DFT results

PET-OMat-S (machine-learned potential) predicts that monoclinic CsHS3 in #4 (remark: without LO-TO splitting) has a highest phonon wavenumber at q = 0 (without LO–TO splitting) of 1912 cm-1.
r2SCAN+D3(BJ) gives trigonal HfN2O6F2 in #164 (remark: doubtful: two programs disagree under rVV10; without LO-TO splitting) a highest phonon wavenumber at q = 0 (without LO–TO splitting) of 1137 cm-1.
r2SCAN+D3(BJ) predicts that K5AuI4 in I4/mmm (remark: without LO-TO splitting) has a highest phonon wavenumber at q = 0 (without LO–TO splitting) of 137 cm-1.
PET-OMat-S (machine-learned potential) gives ZrTi2Mo in P4/mmm (remark: without LO-TO splitting) a highest phonon wavenumber at q = 0 (without LO–TO splitting) of 264 cm-1.
DFT (r2SCAN) predicts that Cs2LaBiS4 in P2/m (remark: without LO-TO splitting) has a highest phonon wavenumber at q = 0 (without LO–TO splitting) of 256 cm-1.
DFT (PBEsol) gives tetragonal ordered MgHf0.5Zr1.5In3 in #107 (at a pressure of 3 GPa) (remark: without LO-TO splitting) a highest phonon wavenumber at q = 0 (without LO–TO splitting) of 244 cm-1.
r2SCAN+D3(BJ) predicts that Ti2SnS5Se in P3m1 (remark: without LO-TO splitting) has a highest phonon wavenumber at q = 0 (without LO–TO splitting) of 385 cm-1.
DFT (r2SCAN) predicts that orthorhombic Ba2PtAu intermetallic in #38 (at a pressure of 1.5 GPa) (remark: without LO-TO splitting) has a highest phonon wavenumber at q = 0 (without LO–TO splitting) of 112 cm-1.
hybrid DFT (HSE06) predicts that KCoS2 in R3m (remark: without LO-TO splitting) has a highest phonon wavenumber at q = 0 (without LO–TO splitting) of 378 cm-1.
DFT (LDA) predicts that 1T-TiS2 (remark: without LO-TO splitting) has a highest phonon wavenumber at q = 0 (without LO–TO splitting) of 391 cm-1.
DFT (r2SCAN) predicts that monoclinic Sr2Sc3InO8 (strontium scandium indium oxide) in #8 (under biaxial strain of +0.75% in the (100) plane) (remark: without LO-TO splitting) has a highest phonon wavenumber at q = 0 (without LO–TO splitting) of 650 cm-1.
LC-ωPBE gives Ga4PAs2Sb in I-4 (-1% uniaxial strain along [110]) (remark: without LO-TO splitting) a highest phonon wavenumber at q = 0 (without LO–TO splitting) of 383 cm-1.
r2SCAN+D3(BJ) predicts that trigonal PtTiTe3S in #156 (constrained to the PtPdTe3S lattice) (remark: without LO-TO splitting) has a highest phonon wavenumber at q = 0 (without LO–TO splitting) of 236 cm-1.
DFT (r2SCAN) gives Mg4Zn2Te3S3 in P1 (remark: without LO-TO splitting) a highest phonon wavenumber at q = 0 (without LO–TO splitting) of 343 cm-1.
PET-OMat-S (machine-learned potential) gives rhombohedral LuGaSe2 (lutetium gallium selenide) in #166 (remark: without LO-TO splitting) a highest phonon wavenumber at q = 0 (without LO–TO splitting) of 165 cm-1.
GFN1-xTB (tight binding) gives orthorhombic ordered PbSe0.5Te0.5 in #25 (+2.4% axial strain along [010] at fixed cross-section) (remark: without LO-TO splitting) a highest phonon wavenumber at q = 0 (without LO–TO splitting) of 141 cm-1.